We ran r2SCAN+rVV10 shifted to the HSE06 gap on rhombohedral PbSeBr$_6$ in No. 148 and found that its RI (long-wavelength limit) is 2.74, its electronic contribution to the dielectric constant is 7.52, its 589 nm refractive index is 3.41, its birefringence Δn at long wavelengths is 0.029, its birefringence Δn at 589 nm is 0.116 and its direct optical absorption onset E$_{onset}$ at 1 μm⁻¹ is 1.96 eV.
When monoclinic CaAg$_2$Cs$_2$Cl$_6$ in No. 12 is calculated with r2SCAN+rVV10, the average electron effective mass is 0.49 m₀.